{"compound": "monoclinic Y2CaTe4", "space_group": "P2/m, no. 10", "method": "r2SCAN+rVV10", "rms displacement at 298 K (Ca, a) [Å]": 0.116, "rms displacement at 298 K (Ca, b) [Å]": 0.107, "rms displacement at 298 K (Ca, c) [Å]": 0.103, "rms displacement at 298 K (Y, a) [Å]": 0.097, "rms displacement at 298 K (Y, b) [Å]": 0.095, "rms displacement at 298 K (Y, c) [Å]": 0.109}
{"compound": "SNAS (NbAl3Sr3Si2O14)", "method": "r²SCAN", "rms displacement at 298 K (Sr, c) [Å]": 0.081, "rms displacement at 298 K (Sr, perpendicular to c) [Å]": 0.084, "rms displacement at 298 K (Al, c) [Å]": 0.068, "rms displacement at 298 K (Al, perpendicular to c) [Å]": 0.072, "rms displacement at 298 K (Nb, c) [Å]": 0.061, "rms displacement at 298 K (Nb, perpendicular to c) [Å]": 0.069}
{"compound": "breyite (CaSiO3)", "space_group": "P-1", "method": "r²SCAN", "rms displacement at 298 K (O, a) [Å]": 0.093, "rms displacement at 298 K (O, b) [Å]": 0.092, "rms displacement at 298 K (O, c) [Å]": 0.087}
{"compound": "tetragonal Bi4Ni4Ti3", "space_group": "I-42m, no. 121", "method": "r²SCAN", "rms displacement at 298 K (Ti, c) [Å]": 0.074, "rms displacement at 298 K (Ti, perpendicular to c) [Å]": 0.073, "rms displacement at 298 K (Ni, c) [Å]": 0.077, "rms displacement at 298 K (Ni, perpendicular to c) [Å]": 0.076, "rms displacement at 298 K (Bi, c) [Å]": 0.075, "rms displacement at 298 K (Bi, perpendicular to c) [Å]": 0.074}
{"compound": "O3-type VNaS2", "method": "r²SCAN", "rms displacement at 298 K (Na, c) [Å]": 0.114, "rms displacement at 298 K (Na, perpendicular to c) [Å]": 0.121, "rms displacement at 298 K (V, c) [Å]": 0.091, "rms displacement at 298 K (V, perpendicular to c) [Å]": 0.090, "rms displacement at 298 K (S, c) [Å]": 0.088, "rms displacement at 298 K (S, perpendicular to c) [Å]": 0.086}
{"compound": "monoclinic nickel(II) pyrovanadate (Ni2V2O7)", "space_group": "P21/c, no. 14", "method": "r2SCAN+U", "rms displacement at 298 K (O, a) [Å]": 0.087, "rms displacement at 298 K (O, b) [Å]": 0.083, "rms displacement at 298 K (O, c) [Å]": 0.084}
{"compound": "Ba2Sr2Y2Cu6O13", "space_group": "Fmm2", "method": "r²SCAN", "rms displacement at 298 K (Y, a) [Å]": 0.066, "rms displacement at 298 K (Y, b) [Å]": 0.069, "rms displacement at 298 K (Y, c) [Å]": 0.077, "rms displacement at 298 K (Cu, a) [Å]": 0.074, "rms displacement at 298 K (Cu, b) [Å]": 0.070, "rms displacement at 298 K (Cu, c) [Å]": 0.091}
{"compound": "orthorhombic AuSrBaN", "space_group": "Cmcm, no. 63", "method": "r2SCAN+rVV10", "rms displacement at 298 K (Ba, a) [Å]": 0.103, "rms displacement at 298 K (Ba, b) [Å]": 0.108, "rms displacement at 298 K (Ba, c) [Å]": 0.122, "rms displacement at 298 K (Sr, a) [Å]": 0.097, "rms displacement at 298 K (Sr, b) [Å]": 0.107, "rms displacement at 298 K (Sr, c) [Å]": 0.092}
{"compound": "trigonal Ca2CN2F2", "space_group": "P-3m1, no. 164", "method": "r²SCAN", "rms displacement at 298 K (F, c) [Å]": 0.098, "rms displacement at 298 K (F, perpendicular to c) [Å]": 0.102}
{"compound": "double perovskite MnNiTb2O6", "method": "r2SCAN+U", "rms displacement at 298 K (Mn, a) [Å]": 0.054, "rms displacement at 298 K (Mn, b) [Å]": 0.053, "rms displacement at 298 K (Mn, c) [Å]": 0.053, "rms displacement at 298 K (O, a) [Å]": 0.072, "rms displacement at 298 K (O, b) [Å]": 0.071, "rms displacement at 298 K (O, c) [Å]": 0.073}
{"compound": "orthorhombic praseodymium orthoborate", "method": "r²SCAN", "rms displacement at 298 K (O, a) [Å]": 0.096, "rms displacement at 298 K (O, b) [Å]": 0.082, "rms displacement at 298 K (O, c) [Å]": 0.083}
{"compound": "pseudowollastonite-type SrGeO3", "space_group": "C2/c", "method": "r²SCAN", "rms displacement at 298 K (Sr, a) [Å]": 0.090, "rms displacement at 298 K (Sr, b) [Å]": 0.091, "rms displacement at 298 K (Sr, c) [Å]": 0.085, "rms displacement at 298 K (Ge, a) [Å]": 0.081, "rms displacement at 298 K (Ge, b) [Å]": 0.081, "rms displacement at 298 K (Ge, c) [Å]": 0.072}
{"compound": "rhombohedral BaPtB2O6", "space_group": "R-3, no. 148", "method": "r²SCAN", "rms displacement at 298 K (Ba, c) [Å]": 0.079, "rms displacement at 298 K (Ba, perpendicular to c) [Å]": 0.094, "rms displacement at 298 K (Pt, c) [Å]": 0.072, "rms displacement at 298 K (Pt, perpendicular to c) [Å]": 0.053, "rms displacement at 298 K (B, c) [Å]": 0.084, "rms displacement at 298 K (B, perpendicular to c) [Å]": 0.070}
{"compound": "Ca2BN2H", "space_group": "Pnma", "method": "r²SCAN", "rms displacement at 298 K (N, a) [Å]": 0.101, "rms displacement at 298 K (N, b) [Å]": 0.107, "rms displacement at 298 K (N, c) [Å]": 0.096, "rms displacement at 298 K (H, a) [Å]": 0.152, "rms displacement at 298 K (H, b) [Å]": 0.155, "rms displacement at 298 K (H, c) [Å]": 0.163}
{"compound": "aurivilliusite (Hg2OI)", "method": "r2SCAN+rVV10", "rms displacement at 298 K (Hg, a) [Å]": 0.128, "rms displacement at 298 K (Hg, b) [Å]": 0.153, "rms displacement at 298 K (Hg, c) [Å]": 0.174, "rms displacement at 298 K (O, a) [Å]": 0.116, "rms displacement at 298 K (O, b) [Å]": 0.128, "rms displacement at 298 K (O, c) [Å]": 0.154}
{"compound": "Cu2FeSnS4", "space_group": "I-42m", "method": "r²SCAN", "rms displacement at 298 K (Cu, c) [Å]": 0.127, "rms displacement at 298 K (Cu, perpendicular to c) [Å]": 0.123, "rms displacement at 298 K (Fe, c) [Å]": 0.105, "rms displacement at 298 K (Fe, perpendicular to c) [Å]": 0.099, "rms displacement at 298 K (Sn, c) [Å]": 0.097, "rms displacement at 298 K (Sn, perpendicular to c) [Å]": 0.094}
{"compound": "orthorhombic CrCaSrF7", "space_group": "Pnma, no. 62", "method": "r2SCAN+U", "rms displacement at 298 K (Sr, a) [Å]": 0.114, "rms displacement at 298 K (Sr, b) [Å]": 0.085, "rms displacement at 298 K (Sr, c) [Å]": 0.091, "rms displacement at 298 K (Ca, a) [Å]": 0.094, "rms displacement at 298 K (Ca, b) [Å]": 0.094, "rms displacement at 298 K (Ca, c) [Å]": 0.083}
{"compound": "Li5TcO6", "space_group": "C2/m", "method": "r²SCAN", "rms displacement at 298 K (Li, a) [Å]": 0.120, "rms displacement at 298 K (Li, b) [Å]": 0.111, "rms displacement at 298 K (Li, c) [Å]": 0.120, "rms displacement at 298 K (Tc, a) [Å]": 0.060, "rms displacement at 298 K (Tc, b) [Å]": 0.060, "rms displacement at 298 K (Tc, c) [Å]": 0.062}
{"compound": "monoclinic basic copper phosphate (Cu2(PO4)(OH))", "space_group": "P21/c, no. 14", "method": "r²SCAN", "rms displacement at 298 K (P, a) [Å]": 0.078, "rms displacement at 298 K (P, b) [Å]": 0.082, "rms displacement at 298 K (P, c) [Å]": 0.073, "rms displacement at 298 K (O, a) [Å]": 0.109, "rms displacement at 298 K (O, b) [Å]": 0.108, "rms displacement at 298 K (O, c) [Å]": 0.104}
{"compound": "orthorhombic MgCs2Cl4", "space_group": "Pnma, no. 62", "method": "r2SCAN+rVV10", "rms displacement at 298 K (Cs, a) [Å]": 0.164, "rms displacement at 298 K (Cs, b) [Å]": 0.192, "rms displacement at 298 K (Cs, c) [Å]": 0.224, "rms displacement at 298 K (Mg, a) [Å]": 0.148, "rms displacement at 298 K (Mg, b) [Å]": 0.157, "rms displacement at 298 K (Mg, c) [Å]": 0.153}
{"compound": "tetragonal ZnNaAs", "space_group": "P4/nmm, no. 129", "method": "r²SCAN", "rms displacement at 298 K (Na, c) [Å]": 0.131, "rms displacement at 298 K (Na, perpendicular to c) [Å]": 0.142, "rms displacement at 298 K (Zn, c) [Å]": 0.117, "rms displacement at 298 K (Zn, perpendicular to c) [Å]": 0.110, "rms displacement at 298 K (As, c) [Å]": 0.099, "rms displacement at 298 K (As, perpendicular to c) [Å]": 0.099}
{"compound": "tetragonal Bi2Pd4Hf3Sb2", "space_group": "I-42m, no. 121", "method": "r²SCAN", "rms displacement at 298 K (Sb, c) [Å]": 0.085, "rms displacement at 298 K (Sb, perpendicular to c) [Å]": 0.072}
{"compound": "monoclinic copper hydrogen selenite (Cu(HSeO3)2)", "space_group": "P21/c, no. 14", "method": "r2SCAN+rVV10", "rms displacement at 298 K (Cu, a) [Å]": 0.114, "rms displacement at 298 K (Cu, b) [Å]": 0.100, "rms displacement at 298 K (Cu, c) [Å]": 0.134, "rms displacement at 298 K (H, a) [Å]": 0.179, "rms displacement at 298 K (H, b) [Å]": 0.162, "rms displacement at 298 K (H, c) [Å]": 0.166}
{"compound": "orthorhombic K2SiAs2", "space_group": "Ibam, no. 72", "method": "r2SCAN+rVV10", "rms displacement at 298 K (As, a) [Å]": 0.137, "rms displacement at 298 K (As, b) [Å]": 0.129, "rms displacement at 298 K (As, c) [Å]": 0.112}